| Crystal | Symmetry | Theory | Volume per atom [Å³ per atom] |
|---|---|---|---|
| IrPdGe2 | Pmn21 | PET-OMAD-S (machine-learned potential) | 15.5 |